Simulation summary

clean α-Al2O3(0001), surface Al atom (bonded to 3 O, and to Br of the adsorbate; 0.5 Å above the adsorbate-free surface's top heavy atom) beside reacted HBr (split into Br (on Al) and H (on O)), coverage 0.73 per nm² | r²SCAN on r²SCAN+rVV10 geometries (remark: other products may be lower) | Bader charge of Al (ground state): 2.45 e | Bader charge of Al (with the core hole, counting its charge): 2.80 e
clean RuAl(110) surface, surface Al atom (bonded to 6 Ru and Al, and to F of the adsorbate; 0.2 Å above the adsorbate-free surface's top heavy atom; one of 2 alike) beside intact adsorbed MoF6, coverage 1.00 per nm² | r²SCAN on r²SCAN+rVV10 geometries (remark: partly dissociated, with a bond stretched by over 18%; at best metastable, as a reacted form is lower) | Bader charge of Al (ground state): 1.95 e | Bader charge of Al (with the core hole, counting its charge): 0.79 e
Ge (Fd-3m), Al_Ge at the (111) intrinsic stacking fault, charge 0, with its carrier, as in a heavily doped crystal | r²SCAN (VASP) | Bader charge of Al (on the site nearest the fault plane): 1.8 e | shortest Al-Ge distance (on the site nearest the fault plane): 2.462 Å | displacement of Al off its site (on the site nearest the fault plane): 0.01 Å | Bader charge of Al (far from the fault): 1.8 e | shortest Al-Ge distance (far from the fault): 2.453 Å | displacement of Al off its site (far from the fault): 0.00 Å
wurtzite AlN (P63mc), interstitial N next to interstitial N, charge -2 | DFT-r2SCAN | Bader charge of Al (one atom 2.7 Å from the defect's centre): 2.41 e | Bader charge of N (one atom 2.8 Å from the defect's centre): -1.65 e | Bader charge of Al (mean over 2 atoms 2.9 Å from the defect's centre): 2.42 e | Bader charge of N (one atom 3.1 Å from the defect's centre): -2.35 e | Bader charge of Al (one atom 3.2 Å from the defect's centre): 2.42 e | Bader charge of N (mean over 2 atoms 3.8 Å from the defect's centre): -2.39 e